With MACE-MPA-0 (machine-learned potential), we obtain for La2Au4Ag3 in Fmmm a cell volume per atom of 22.1 Å^3/atom.